Q: What does r2SCAN meta-GGA give for hilgardite-1A (Ca2B5O9Cl·H2O)?
A: The effective e_33 along the optimum direction is 0.86 C/m2, the largest longitudinal piezoelectric modulus d is 7.8 pC/N, the maximum shear piezoelectric response d_shear is 11.1 pC/N, the magnitude of d_h is 4.1 pC/N, the longitudinal piezoelectric g constant maximised over direction is 113 mV m/N and the max. thickness-mode k² is 7.6 %.

Task: estimate the r2SCAN+rVV10 and r2SCAN result for AgAlSeTe [Cc].
Answer: effective e_33 along the optimum direction 0.21 C/m2, largest longitudinal piezoelectric modulus d 4.5 pC/N, maximum shear piezoelectric response d_shear 10.3 pC/N, magnitude of d_h 0.7 pC/N, longitudinal piezoelectric g constant maximised over direction 53.9 mV m/N and max. thickness-mode k² 0.6 %

Task: estimate the r2SCAN meta-GGA result for FeSSe [Pmn2_1].
Answer: effective e_33 along the optimum direction 0.21 C/m2, largest longitudinal piezoelectric modulus d 0.7 pC/N, maximum shear piezoelectric response d_shear 1.0 pC/N, magnitude of d_h 1.3 pC/N, longitudinal piezoelectric g constant maximised over direction 4.0 mV m/N and max. thickness-mode k² 0.1 %

Task: estimate the r2SCAN meta-GGA result for Cd4BeS5 [I-4].
Answer: effective e_33 along the optimum direction 0.31 C/m2, largest longitudinal piezoelectric modulus d 4.8 pC/N, maximum shear piezoelectric response d_shear 8.3 pC/N, magnitude of d_h 0.0 pC/N, longitudinal piezoelectric g constant maximised over direction 57.4 mV m/N and max. thickness-mode k² 1.1 %

Task: estimate the r2SCAN meta-GGA result for zinc-blende AlAs [F-43m].
Answer: effective e_33 along the optimum direction 0.08 C/m2, largest longitudinal piezoelectric modulus d 0.7 pC/N, maximum shear piezoelectric response d_shear 1.2 pC/N, magnitude of d_h 0.0 pC/N, longitudinal piezoelectric g constant maximised over direction 7.7 mV m/N and max. thickness-mode k² 0.0 %

Q: What does r2SCAN+rVV10 and r2SCAN give for Ag2AlInSe4 [I-4]?
A: The effective e_33 along the optimum direction is 0.31 C/m2, the largest longitudinal piezoelectric modulus d is 9.2 pC/N, the maximum shear piezoelectric response d_shear is 20.4 pC/N, the magnitude of d_h is 0.0 pC/N, the longitudinal piezoelectric g constant maximised over direction is 103 mV m/N and the max. thickness-mode k² is 1.4 %.

Task: estimate the r2SCAN+rVV10 and r2SCAN result for Bi2MgSr2 [Cmc2_1].
Answer: effective e_33 along the optimum direction 0.62 C/m2, largest longitudinal piezoelectric modulus d 36.3 pC/N, maximum shear piezoelectric response d_shear 45.9 pC/N, magnitude of d_h 12.2 pC/N, longitudinal piezoelectric g constant maximised over direction 207 mV m/N and max. thickness-mode k² 7.9 %

Q: What does r2SCAN meta-GGA give for AgBi4F13 [I-4]?
A: The effective e_33 along the optimum direction is 0.79 C/m2, the largest longitudinal piezoelectric modulus d is 14.6 pC/N, the maximum shear piezoelectric response d_shear is 30.2 pC/N, the magnitude of d_h is 0.0 pC/N, the longitudinal piezoelectric g constant maximised over direction is 51.1 mV m/N and the max. thickness-mode k² is 2.5 %.